Computed values

Formula  Space group  System  Theory  Remark  Calculated direct band gap [eV]
Cu4TiTe4  I-42m  -  DSH  -  2.049
Zr2HfS2Se4  P3m1  on the lattice of Zr2PtS2Se4  LDA  -  0.844
Ti2Os3P2  No. 160  -  WC  doubtful: the gap is so narrow that the bands may be crossed or inverted  0.100
caesium selenide  No. 225  lattice fixed to that of Cs2S  CAM-B3LYP  -  6.059